Computed values

Compound, Space group, Theory, Result
Al1 Mn3 Nb2, P63/mmc, r2SCAN, Wulff shape elongation 1; flatness of the crystal's equilibrium form 1; relative area of the most exposed facet family in the Wulff construction 29 %; area-weighted mean surface energy from the Wulff construction 2.28 J/m²; formation energy of a 5-nanometer particle 0.068 eV atom⁻¹; Wulff shape sphericity Ψ 0.98
Ca6 Mo1 O8 (111), Fm-3m, r2SCAN+U+rVV10, E_surf 1.43 J/m²